Simulation summary

When Pt$_{3}$Hf$_{2}$ (I4/mmm, No. 139) is calculated with DFT (r2SCAN), the volume per atom is 17.6 Å3/atom.
We ran a calculation of effective masses (r2SCAN on HSE06's structure, without spin-orbit coupling) on Mg$_{3}$SeS$_{2}$ (P$\bar{3}$m1, No. 164) and found that its conduction-band density of states effective mass is 0.73 m0, its m*$_{DOS}$,h is 2.84 m0, its average hole effective mass is 1.09 m0, its smallest splitting between the lowest and next conduction bands near the conduction band minimum is 1.52 eV, its m*$_{e}$ along the lightest axis is 0.34 m0 and its maximum directional electron effective mass is 0.35 m0.
When Si$_{5}$O$_{25}$P$_{6}$(2$\bar{1}$$\bar{1}$6) surface (R$\bar{3}$, No. 148) is calculated with r2SCAN+rVV10, the VBM depth below vacuum is 8.18 eV.
We ran anisotropic Eliashberg theory in r2SCAN on Sc$_{2}$YS$_{3}$ (P$\bar{3}$m1, No. 164) and found that its superconducting transition temperature from anisotropic Eliashberg theory with the r2SCAN functional is 7.2 K.